Calculated properties

Compound, Symmetry, System, Method, Remark, Result
C5FeO5, C2/c, at 6 GPa, HLE17, -, electron band mass 3.79 mₑ
Sr2Mn2OSe2F2, #139, spins ferromagnetic, BEEF-vdW, -, density of electronic states g(E) within roughly 0.2 eV on either side of the Fermi level 0.359 states/eV per atom; spin polarisation in the vicinity of the Fermi level 14.21 %; maximum spin magnetic moment on a single atom 4.062 μ_B
Sr3Al2O6, #167, -, r2SCAN meta-GGA, -, V/N 15.3 A^3/atom
CoFe7, Fm-3m, -, DFT (PBEsol), doubtful, E_form 0.06 eV atom⁻¹
Ru12AlSi3, #123, on the lattice of Ni12AlSi3, r2SCAN meta-GGA, -, mean distance to the closest neighbouring atom 2.452 Å; avg. NN distance at the Ru site (12 neighbors) 2.460 Å
Hf2Ir2Co2InGa, #115, +1% biaxial strain in the (001) plane, DFT (PBEsol), -, V/N 15.4 A^3/atom
C24H16S2, #14, at 0.5 GPa, r²SCAN+D3(BJ), -, electron band mass 1.92 mₑ
orthorhombic BeSiN2, -, -, TASK, -, directionally averaged hole effective mass (harmonic mean) 0.824 mₑ